{"compound": "LiMnV(PO4)3", "space_group": "P-1", "method": "r2SCAN+U", "formation energy per atom [eV/atom]": -2.38}
{"compound": "potassium molybdenum oxide K2Mo3O10", "space_group": "No. 15", "method": "r²SCAN", "stiffness coefficient c44 [GPa]": 9.3, "stiffness coefficient c55 [GPa]": 23.0, "stiffness coefficient c66 [GPa]": 7.3, "stiffness coefficient c15 [GPa]": -4.0, "stiffness coefficient c25 [GPa]": -2.7, "stiffness coefficient c35 [GPa]": -5.5}
{"compound": "cesium protactinium uranium oxide Cs2Pa3UO12", "space_group": "No. 166", "method": "r²SCAN", "formation energy per atom [eV/atom]": -3.28}
{"compound": "Fr3KSe2O6", "space_group": "No. 164", "method": "r²SCAN", "shortest Se–O bond length [angstrom]": 1.70, "shortest K–O bond length [angstrom]": 2.78, "shortest Fr–O bond length [angstrom]": 3.21}
{"compound": "chalcopyrite InCuS2", "method": "r²SCAN", "average volume of copper atoms by Bader partitioning [Å³]": 14.2, "average volume of indium atoms by Bader partitioning [Å³]": 18.8, "average volume of sulfur atoms by Bader partitioning [Å³]": 25.9}
{"compound": "rubidium cerium sulfide RbCe2S6", "space_group": "No. 71", "method": "r2SCAN+rVV10", "Ce 5d partial density of states at the Fermi level per eV per Ce atom": 0.040, "Ce 4f partial density of states at the Fermi level per eV per Ce atom": 2.25, "S 3p partial density of states at the Fermi level per eV per S atom": 0.013}
{"compound": "Ti2FeIr2CuIn2", "space_group": "P-4m2", "method": "r²SCAN", "Ti 3d electron count per atom (filled states)": 2.8, "Ti 3d-band center vs. E_F (occupied states) [eV]": -2.19, "Fe 3d electron count per atom (filled states)": 6.8, "Fe 3d-band center vs. E_F (occupied states) [eV]": -2.30, "Ir 5d electron count per atom (filled states)": 8.1, "Ir 5d-band center vs. E_F (occupied states) [eV]": -3.01}
{"compound": "BaRhIrSb2", "space_group": "I-4m2", "method": "r2SCAN+rVV10", "ρλ along the worst axis [×10⁻¹⁶ Ω m²]": 19.5}